Q: What does DFT (PBEsol) give for Ca3S2Te (space group P-3m1) (remark: without LO-TO splitting)?
A: The highest-frequency Γ mode without LO–TO splitting is 290 1/cm.

Q: What does HSE06 hybrid DFT give for Ca6 S6 Se2 Zr1 (space group Fm-3m, No. 225) (remark: without LO-TO splitting)?
A: The highest-frequency Γ mode without LO–TO splitting is 304 1/cm.

Q: What does SevenNet-l3i5 (machine-learned potential) give for Al2 Hf1 Mg1 O6 (space group R3, No. 146) (remark: without LO-TO splitting)?
A: The highest-frequency Γ mode without LO–TO splitting is 680 1/cm.

Task: estimate the r2SCAN meta-GGA result for Y4AsP2Se (space group P2/m) (+1.5% biaxial strain in the (001) plane, other dimensions held) (remark: without LO-TO splitting).
Answer: highest-frequency Γ mode without LO–TO splitting 294 1/cm